According to r2SCAN with HSE06 band edges, C on Al's site in Al4CO4 [Cmc21] (site 8b at 0.23 0.34 0.79, in the growth that favours it most) has an E_form (E_F at midgap) of 7.13 eV.
According to r2SCAN with HSE06 band edges, substitutional Si on the P site in wurtzite boron phosphide (in the growth that favours it most) has an E_form (E_F at midgap) of 0.65 eV.
According to r2SCAN with HSE06 band edges, substitutional Sb on the Ge site in magnesium metagermanate ilmenite (in the growth that favours it most) has an E_form (E_F at midgap) of 0.18 eV.
According to r2SCAN with HSE06 band edges, Dy on Zr's site in Zr2N2Se [P63/mmc] (in the growth that favours it most) has an E_form (E_F at midgap) of 0.66 eV.